First-principles data

formula, symmetry, functional, remark, top optical phonon [cm⁻¹]
In2Ga3As3Sb2, R3m, PET-OMat-S (machine-learned potential), without LO-TO splitting, 238